Simulation summary

Q: What does r2SCAN give for an antimony substitutional on silicon (SbSi) in NiSi (Pnma) (remark: not checked against measurements)?
A: The formation energy relative to the most stable Sb site in the extreme Ni-rich limit, where a native defect has zero formation energy is 0.00 eV, the formation energy relative to the most stable Sb site in the extreme Si-rich limit, where a native defect has zero formation energy is 0.00 eV and the formation energy relative to the most stable Sb site, at the midpoint of the chemical potential range is 0.00 eV.

Q: What does PBEsol give for an antimony substitutional on aluminum (SbAl) in NiAl (Pm-3m) (remark: not checked against measurements)?
A: The formation energy relative to the most stable Sb site in the extreme Ni-rich limit, where a native defect has zero formation energy is 0.00 eV, the formation energy relative to the most stable Sb site in the extreme Al-rich limit, where a native defect has zero formation energy is 0.00 eV and the formation energy relative to the most stable Sb site, at the midpoint of the chemical potential range is 0.00 eV.